- In4PAs3 [Pmn21], (100) slab, 6.4 Å thick film: HSE06 ionization energy 5.37 eV
- orthorhombic sodium fluoborate, (100) slab, 3.4 Å thick film: HSE06@PBE ionization energy 11.05 eV